Relaxed structures from a DFT study of Li on Mg's site next to a vacancy of Mg in MgO (Fm-3m)

They can include metastable forms, forms that only their symmetry keeps from distorting, and reference structures, such as a clean host or a free molecule. Many lattices were held, and may come from another functional. Learned potentials proposed many of the starting structures, and made any amorphous part.

A supercell with the defect (1 Li, 78 Mg and 80 O atoms, net moment 1 μB), relaxed in HSE06:
159
Lattice="4.2038 8.4076 -8.4076 8.4076 8.4076 4.2038 8.4076 -8.4076 4.2038" pbc="T T T"
O 6.294 6.354 -6.366
Mg 4.203 6.306 -6.336
Mg 6.263 8.407 -6.159
O 8.41 2.11 -4.212
Mg 10.539 2.1 -4.204
O 12.606 2.192 -4.199
Mg 4.195 4.199 -4.197
O 6.308 4.216 -4.214
Mg 8.407 4.205 -4.21
O 10.494 4.218 -4.214
Mg 12.598 4.248 -4.192
O 4.217 6.312 -4.204
Mg 6.3 6.293 -4.19
O 8.389 6.315 -4.229
Mg 10.498 6.308 -4.214
O 12.601 6.324 -4.207
O 6.305 8.408 -4.174
Mg 8.407 8.407 -4.211
O 10.49 8.408 -4.232
O 8.389 10.5 -4.229
Mg 10.498 10.507 -4.214
O 12.601 10.492 -4.207
O 10.493 12.597 -4.214
Mg 12.598 12.568 -4.192
O 12.605 14.624 -4.199
Li 12.356 -0.007 -3.952
O 14.702 2.053 -2.163
O 8.416 0 -2.105
Mg 10.508 0 -2.106
O 12.627 -0.001 -2.071
Mg 4.135 2.053 -2.104
O 6.321 2.12 -2.097
Mg 8.414 2.11 -2.11
O 10.513 2.096 -2.112
Mg 12.611 2.1 -2.134
O 2.104 2.304 -2.101
O 4.229 4.238 -2.094
Mg 6.302 4.201 -2.098
O 8.406 4.217 -2.098
Mg 10.513 4.213 -2.096
O 12.613 4.216 -2.093
Mg 14.701 4.217 -2.105
O 6.326 6.318 -2.084
Mg 8.422 6.297 -2.114
O 10.498 6.299 -2.12
Mg 12.595 6.32 -2.084
O 14.707 6.311 -2.092
Mg 16.795 6.296 -2.093
Mg 6.315 8.408 -2.096
O 8.399 8.408 -2.146
Mg 10.531 8.407 -2.129
O 12.613 8.408 -2.113
Mg 14.686 8.408 -2.08
O 16.78 8.408 -2.102
Mg 8.421 10.518 -2.114
O 10.498 10.516 -2.12
Mg 12.595 10.495 -2.083
O 14.707 10.504 -2.092
Mg 16.795 10.519 -2.093
Mg 10.513 12.601 -2.096
O 12.613 12.599 -2.093
Mg 14.701 12.598 -2.105
Mg 4.352 0 -0.078
Mg 2.052 2.206 -0.084
Mg 8.488 8.408 -0.145
O 10.49 8.407 -0.122
O 10.508 -4.176 -0.018
Mg 6.322 -2.112 -0.017
O 8.415 -2.096 -0.006
Mg 10.519 -2.096 -0.013
O 6.35 0 0.008
Mg 8.421 0 -0.006
O 10.515 0 0
Mg 12.597 0 0.014
O 4.157 2.063 -0.012
Mg 6.322 2.112 -0.017
O 8.415 2.096 -0.006
Mg 10.519 2.096 -0.014
O 12.625 2.095 0
Mg 14.707 2.115 0.014
Mg 4.206 4.218 -0.011
O 6.31 4.209 0.012
Mg 8.425 4.196 0.003
O 10.508 4.176 -0.018
Mg 12.602 4.208 0.006
O 14.715 4.192 -0.011
Mg 16.814 4.202 -0.006
Mg 6.335 6.315 0.025
O 12.605 6.307 0.01
Mg 14.697 6.311 0.013
O 16.817 6.297 -0.008
Mg 18.945 6.306 0
O 14.721 8.407 -0.002
Mg 16.798 8.407 0.014
O 18.882 8.407 -0.02
O 12.605 10.508 0.01
Mg 14.697 10.504 0.013
O 8.419 6.349 0.053
Mg 10.513 6.356 0.073
Mg 12.541 8.408 0.075
Mg 10.513 10.459 0.073
O 4.13 0 2.025
Mg 6.306 -4.19 2.103
O 8.389 -4.148 2.098
Mg 10.53 -4.132 2.086
Mg 4.181 -2.093 2.07
O 6.284 -2.085 2.084
Mg 8.404 -2.084 2.096
O 10.521 -2.075 2.103
Mg 12.63 -2.094 2.111
Mg 6.312 0 2.092
O 8.41 0 2.101
Mg 10.512 0 2.104
O 12.632 0 2.121
Mg 4.181 2.093 2.07
O 6.284 2.085 2.084
Mg 8.404 2.084 2.096
O 10.521 2.076 2.103
Mg 12.63 2.094 2.111
O 14.734 2.089 2.12
O 8.389 4.148 2.098
Mg 10.53 4.132 2.086
O 4.204 4.203 2.089
Mg 6.306 4.19 2.103
O 12.637 4.169 2.11
Mg 14.71 4.206 2.106
O 16.813 4.191 2.106
O 10.512 6.104 2.102
O 14.728 6.287 2.107
Mg 16.821 6.298 2.094
O 18.92 6.311 2.092
O 6.36 6.353 2.114
Mg 12.543 6.354 2.1
O 12.735 8.408 2.125
Mg 14.74 8.407 2.081
Mg 8.491 6.203 2.154
O 9.071 8.408 2.606
O 10.008 8.408 3.545
Mg 10.46 6.202 4.12
O 10.516 -4.147 4.221
Mg 10.506 -2.083 4.216
O 12.633 -2.082 4.222
Mg 8.406 0 4.203
O 10.511 0 4.206
Mg 12.6 0 4.209
Mg 10.506 2.083 4.216
O 12.633 2.082 4.222
Mg 14.742 2.092 4.229
O 10.516 4.147 4.221
Mg 12.613 4.189 4.192
O 14.717 4.199 4.216
Mg 16.833 4.212 4.208
O 12.564 6.345 4.192
O 14.79 0 4.274
O 16.827 2.059 4.257
Mg 14.56 0 6.345
O 14.769 2.054 6.318
O 12.611 4.205 6.293
Mg 16.899 2.205 6.358
